Calculations on a Ta atom (bonded to 5 N, and to O of the surface) of intact adsorbed Ta(NMe2)5 on clean amorphous InGaZnO4 surface (coverage 0.86 per nm²) with r²SCAN ΔSCF on r²SCAN+rVV10 geometries (remark: not checked against measurements; one small patch, and a learned potential made the glass; partly dissociated, with a bond stretched by over 18%; at best metastable, as a reacted form is lower; a bond of the surface opens; less sure for a transition metal in a compound) yield a core-level Ta 4f7/2 binding-energy shift (relative to Ta bonded to 5 N in gaseous Ta(NMe2)5) of 1.29 eV, an initial-state part of the Ta 4f7/2 shift (relative to Ta bonded to 5 N in gaseous Ta(NMe2)5) of 2.08 eV and a final-state (screening) part of the Ta 4f7/2 shift (relative to Ta bonded to 5 N in gaseous Ta(NMe2)5) of -0.79 eV. With r²SCAN+rVV10, we obtain for a substrate-free film of 5 cation layers cut parallel to (10-10) from a wurtzite-type AlN crystal (P63mc) (bare) (remark: not checked against measurements) a mean surface M–(μ_3-N) bond distance of 1.79 angstrom, an average net atomic charge (Bader) of surface nitrogen with 3 cation neighbors of -2.34 e, a mean surface M–(μ_4-N) bond distance of 1.86 angstrom and an average net atomic charge (Bader) of surface nitrogen with 4 cation neighbors of -2.43 e. Calculations on WF6(ads) on bare α-phase Al2O3(0001) (coverage 0.73 per nm², intact) with RPA+rSE@PBEsol//r²SCAN+rVV10 (remark: not checked against measurements; partly dissociated, with a bond stretched by over 18%; at best metastable, as a reacted form is lower in r2SCAN+rVV10; a bond of the surface opens) yield a binding energy to the surface (negative if bound) of -1.89 eV. With DD-r²SCAN, we obtain for Be_C in 4H-silicon carbide (on the quasi-cubic site of C, net spin 0 μB at charge +2 and 1 μB at charge +1, in a metastable form at charge +1) (remark: it has rearranged away from the named sites; one charge is never the lowest (negative U); such values missed their lab check) an E_em^vert (e⁻ capture, initial q = +2) of 1.46 eV, a vertical electron photoionization energy of the defect in charge state +1 of 2.52 eV, an E_em for hole capture at q = +1 (vertical, if radiative) of 0.98 eV and a vertical absorption energy for exciting a valence band electron to the defect at charge +2 of 2.04 eV. Calculations on the reaction [C4H7O2]* + HfCp(NMe2)3 → NMe2* + [C4H7O2]Hf(C5H5)(NMe2)2* (HfCp(NMe2)3 = (cyclopentadienyl)tris(dimethylamido)hafnium) at a full inhibitor layer of butanoic acid (bound by nPrCOOH + OH* → C4H7O2* + H2O; 5.0 per nm²), less one molecule per cell, on a-HfO2 (6.7 OH/nm²) (1.19 nm² cell, gas at 10 Pa) with transition-state theory on HSE06-D3(BJ)//r²SCAN+rVV10 (remark: not checked against measurements; from a constrained structure, not a true saddle; one patch of a glass that a learned potential made; the final products' energy is unknown; with estimated vibrations) yield a log10 of the net rate per site in s⁻¹ at 150 °C, ignoring competing reactions of -45.0, a log10 of the net rate per site in s⁻¹ at 250 °C, ignoring competing reactions of -37.3 and a log10 of the net rate per site in s⁻¹ at 350 °C, ignoring competing reactions of -32.1. Calculations on the CCHCCHCO* fragmentation step giving CHCCHC* + CO* on an Ru(0001) slab with r²SCAN+rVV10//rev-vdW-DF2 (remark: not checked against measurements) yield a reaction energy for separately adsorbed reactants and products of -0.45 eV. With PBEsol on HSE06 geometries, we obtain for a V_O-V_O pair in monoclinic zirconium dioxide (charge -1, spin 1/2, on the O site with 4 Zr at a mean 2.21 Å and the O site with 4 Zr at a mean 2.21 Å, about Ci symmetry, nucleus: O with 3 Zr at 2.06 to 2.12 Å, 2.06 Å from the atom with the most spin, mean of 2 alike) (remark: the sign means little, as η is near 1) an oxygen-17 quadrupole coupling constant (QCC) of -0.51 MHz. With r²SCAN+rVV10//rev-vdW-DF2, we obtain for the SiHCH3* fragmentation step giving CH3* + SiH* on an Mo(110) slab (remark: the same calculation in rev-vdW-DF2 missed its lab check) a forward activation barrier from the adsorbed reactant of 1.11 eV. Calculations on one Ar atom in amorphous HfSiO4 (at one cell's lowest site, centred 2.63 Å from the nearest atom of the undisturbed glass, closest contact Ar to O 2.77 Å) with rev-vdW-DF2 on r²SCAN+rVV10 geometries (remark: not checked against measurements; a learned potential made the glass) yield a solution energy E_sol (gas-phase reference, negative = bound) of 0.13 eV. With DFT-PBEsol, we obtain for Ti at the coincidence interface of Rh(111) with Ti-terminated TiN(111) (one solute atom per 1.00 nm², matched at 16:13 surface cells, rotated by 13.9°, TiN strained by -0.4% and -0.4%) (remark: the same calculation in r2SCAN missed its lab check; an idealized interface, with no sites tried inside the TiN; the conductor would break within itself first) a Rice-Wang change in work of separation per solute atom, solute on the TiN fracture surface (negative if embrittling) of 3.27 eV. Calculations on As on Al's site in alpha-AlF3 (R-3c) with r²SCAN with HSE06 band edges (remark: an unsure finite-size correction; the host's gap may be too narrow) yield an ε(2+/0) − E_v of 3.67 eV, an E_c − ε(2+/0) of 6.85 eV, an ε(2−/3−) − E_v of 9.98 eV and an E_c − ε(2−/3−) of 0.54 eV. With r²SCAN on r²SCAN+rVV10 geometries, we obtain for an isolated TiO2(001) slab of 6 cation layers cleaved from bulk anatase (I41/amd) (2×2 cell, with 3 × (O replaced by 2 F) on each face per 57 Å² cell) (remark: not checked against measurements; these methods wrongly put other TiO2 phases below rutile) an energy relative to the bulk rutile (P42/mnm) phase and free HF and H2O at 0 K of -181.5 meV per cation and a bulk energy difference ΔE (parent crystal minus P42/mnm rutile) of -42.5 meV per cation. Calculations on the aqueous conversion of [Ru(C2H7O7P2)(H2O)5]²⁺ (octahedral, doublet, ligand bound by 1 phosphoryl O, protonated at alcohol O and phosphoryl O ×3) to [Ru(C2H7O7P2)(H2O)4]²⁺ (octahedral, doublet, ligand bound by 2 phosphoryl O, protonated at alcohol O and phosphoryl O ×3) (balanced by liquid water; ligand, in any protonation state: 1-hydroxyethane-1,1-diphosphonate) with ωB97M-V/SMD//B3LYP-D4 with 12 explicit outer waters and a learned potential's vibrations (remark: not checked against measurements; unsure by about 10 kJ/mol) yield a standard Gibbs energy difference (products − reactants) at 25 °C of 0.0 kJ mol⁻¹. With r²SCAN+rVV10, we obtain for Y adatom on free-standing O-doped 1H-MoS2 monolayer (one upper-face S replaced by O) (where it lands from above) a Bader charge of Y of 1.86 e, a Hirshfeld magnetic moment of Y of 0.13 μB, a total spin moment of the cell of 1 μB, a minimum Y–O distance of 1.97 angstrom, a minimum Y–S distance of 2.60 angstrom and a minimum Y–Mo distance of 3.03 angstrom. Calculations on atomic Cl adsorbed on Si(111), with one CH3 on each top Si atom (coverage 0.87 per nm²) with rev-vdW-DF2//r²SCAN+rVV10 (remark: not checked against measurements; the gap nearly closes, so it's sensitive to the cell and method) yield a binding energy to the surface (negative if bound) of -1.20 eV and an E(adsorbate/surface) − E(surface) − ½E(Cl2) of 0.21 eV. Calculations on the initial uptake of (benzene)(1,3-cyclohexadiene)ruthenium after the inhibitor acetic acid (100 Pa; a full layer wherever it stays) on clean Ru(0001) vs. amorphous SiO2 with 4.1 OH/nm² (precursor at 10 Pa) with transition-state theory on optB88-vdW//r²SCAN+rVV10 (no better than guessing on published processes) (remark: r2SCAN+rVV10 missed its lab check on sticking probabilities; first steps on ideal surfaces, not a film's selectivity; one patch of a glass that a learned potential made; the slab has a lower form; this approach missed its lab check on selectivity; uptake on Ru(0001) is rough; uptake on SiO2 may be too low) yield a log10 of the uptake rate ratio of Ru(0001) to SiO2 at 150 °C of -10.5.